First-principles data

According to r2SCAN on HSE06 geometries, an Os_In center in bixbyite indium sesquioxide (charge +1, spin 1, on the In site with 6 O at a mean 2.18 Å, about Ci symmetry, nucleus: In with 6 O at 2.12 to 2.22 Å, 3.83 Å from the atom with the most spin, mean of 4 alike) has a quadrupolar coupling constant C_Q of ¹¹⁵In of -118 MHz and a spin density integrated over the atom's Voronoi cell of 0.001 electrons.